DFT results

Hf substituting for Nb in NbW2CrP2 in P4mm (1 in 4) was studied in LDA (remark: doubtful: it includes the strain energy of another functional's geometry), where its ΔE_sub equals -0.01 eV.
Within PBE, P_N (next to 3 Nb and 3 Ta) in hexagonal Ta₂NbN₃ in P6̄m2 (1 of 12 replaced) is found to have a ΔE_sub of 2.68 eV.
As_P in cubic BaPtP in P2₁3 (1 of 16 replaced) was studied in SevenNet-l3i5 (machine-learned potential), where its ΔE_sub equals 0.18 eV.
Within PET-MAD-S 1.6 (machine-learned potential), Ge_Al in layered hexagonal aluminum nitride (1 of 16 replaced) is found to have a ΔE_sub of 3.65 eV.
Within PET-OMat-S (machine-learned potential), Al_Ge (next to 1 Ge and 3 Si) in hexagonal Ge₃Si in P6₃mc (-1.6% (0001) epitaxial strain, dopant fraction 1/24) is found to have a ΔE_sub of 0.42 eV.
Ga_Ge (site 3 of 9) in trigonal SnGe₃ in P3m1 (1 of 27 replaced) was studied in r2SCAN, where its ΔE_sub equals -0.12 eV.
P_C (site 1 of 3) in monoclinic Nb₂CN in Pm (1 of 6 replaced) was studied in PBEsol, where its ΔE_sub equals 1.51 eV.
Sb_Ge (site 2 of 6) in trigonal PbSi₅Ge₆ in P3m1 (1 of 18 replaced) was studied in AM05 (remark: doubtful: it includes the strain energy of another functional's geometry), where its ΔE_sub equals 0.85 eV.
Within rev-vdW-DF2, Zn substituting for Al in Ga4Al2P5N in C2 (1 in 6) (remark: doubtful: it includes the strain energy of another functional's geometry) is found to have a ΔE_sub of 1.75 eV.
Within LDA, Cl substituting for Se (site 2 of 6) in MgCd4ZnSe6 in Pm (1 in 12) is found to have a ΔE_sub of 0.34 eV.
Within MACE-MPA-0 (machine-learned potential), Si_N (site 4 of 5) in rhombohedral YSc₃InN₅ in R3m (1 of 15 replaced) is found to have a ΔE_sub of 4.78 eV.
Within MACE-MPA-0 (machine-learned potential), Ta_Sc in B2 ScAg in Pm3̄m (1 of 16 replaced) is found to have a ΔE_sub of 2.08 eV.